crystal	symmetry	case	theory	remark	result
Fr₂TlAlF₆	Fm3̄m	-	r2SCAN+D3(BJ)	-	hole effective mass m_h* harmonically averaged over directions 3.767 m_0
ordered RbNa₂As₀.₅P₀.₅	Pmm2	-	HSE	doubtful	hole effective mass m_h* harmonically averaged over directions 1.100 m_0
ordered Sn₀.₇₅Ge₀.₂₅SeS	P1	-	rev-vdW-DF2	-	hole effective mass m_h* harmonically averaged over directions 0.464 m_0; ΔH_mix relative to GeSeS (Pc) and SnSeS (Pc) 0.307 meV per atom
SrCa₂O₃	P3̄m1	-	r²SCAN	-	hole effective mass m_h* harmonically averaged over directions 0.882 m_0
RbNaZnS₂	C2/c	-	GGA-PBEsol	-	hole effective mass m_h* harmonically averaged over directions 0.880 m_0
Ag₂PbMnCl₆	R3̄	-	GGA-PBEsol	-	hole effective mass m_h* harmonically averaged over directions 0.869 m_0; VRH shear modulus G 8.48 GPa; Hill-averaged Young's modulus 23.41 GPa; elastic stiffness c11 50.77 GPa; elastic stiffness c12 29.88 GPa; elastic stiffness c13 25.50 GPa
Cs₂KMoBr₆	Fm3̄m	-	GGA-PBEsol	-	hole effective mass m_h* harmonically averaged over directions 2.412 m_0; maximum local spin moment 2.037 μ_B
MgCdS2	Cm	-	DFT-LDA	-	hole effective mass m_h* harmonically averaged over directions 0.500 m_0
Ba2PI	R-3m	-	r²SCAN	doubtful	hole effective mass m_h* harmonically averaged over directions 1.834 m_0
CdSiSbAs	I2₁2₁2₁	-	r²SCAN	-	hole effective mass m_h* harmonically averaged over directions 0.108 m_0; VRH shear modulus G 28.97 GPa; Hill-averaged Young's modulus 74.54 GPa; ΔH_mix relative to CdSiAs₂ (I4̄2d) and CdSiSb₂ (I4̄2d) 27.37 meV per atom; Poisson's ratio (Voigt–Reuss–Hill average) 0.287; polycrystalline longitudinal sound velocity 4.330 km/s
ordered AlTeBr₀.₂₅Cl₀.₂₅I₀.₅	P1	-	DFT-LDA	-	hole effective mass m_h* harmonically averaged over directions 0.679 m_0
ordered Ga₀.₈Al₀.₂P₀.₆Sb₀.₄	Cm	-	GGA-PBEsol	doubtful	hole effective mass m_h* harmonically averaged over directions 0.149 m_0
SrPb₂O₂Cl₂	C2/m	2D sheet, 1-layer	HSE	doubtful	hole effective mass m_h* harmonically averaged over directions 6.739 m_0
Rb5H3Cl2	C2/m	-	r²SCAN	doubtful	hole effective mass m_h* harmonically averaged over directions 3.483 m_0
Sr₂CaP₂O₈	R3̄m	-	DFT-LDA	-	hole effective mass m_h* harmonically averaged over directions 1.886 m_0
ordered YAgTe₀.₅S₁.₅	Cm	-	r²SCAN	-	hole effective mass m_h* harmonically averaged over directions 0.515 m_0; VRH shear modulus G 28.55 GPa; Hill-averaged Young's modulus 74.73 GPa; ΔH_mix relative to YAgS₂ (P4̄21m) and YAgTe₂ (P4̄21m) 25.43 meV per atom; Poisson's ratio (Voigt–Reuss–Hill average) 0.309; polycrystalline longitudinal sound velocity 4.369 km/s
Na₂LiCa₆N₃Se₃	C2/m	-	r²SCAN	-	hole effective mass m_h* harmonically averaged over directions 0.492 m_0; ΔH_mix relative to LiCa₂NSe (P4/mmm) and NaCa₂NSe (P4/mmm) -2.149 meV per atom
Li₂ZnSiS₂Te₂	C2	-	HSE	-	hole effective mass m_h* harmonically averaged over directions 1.251 m_0
K2NaP	P63mc	-	GGA-PBEsol	doubtful: the gap is so narrow that the bands may be inverted	hole effective mass m_h* harmonically averaged over directions 1.339 m_0
ZrTeHI	R3m	2D sheet, 1-layer	r2SCAN-L	-	hole effective mass m_h* harmonically averaged over directions 0.709 m_0
InPbClI₂	Cmcm	2D sheet, thickness of 2 layers	rVV10	doubtful	hole effective mass m_h* harmonically averaged over directions 0.569 m_0
Cs4Se2TeS3	P1	-	r²SCAN	doubtful	hole effective mass m_h* harmonically averaged over directions 2.659 m_0
ordered InSe₀.₅S₀.₅	Pmn2₁	-	r²SCAN	-	hole effective mass m_h* harmonically averaged over directions 0.552 m_0
Bi₂Se₂Te	R3m	-	r2SCAN+D3(BJ)	-	hole effective mass m_h* harmonically averaged over directions 0.292 m_0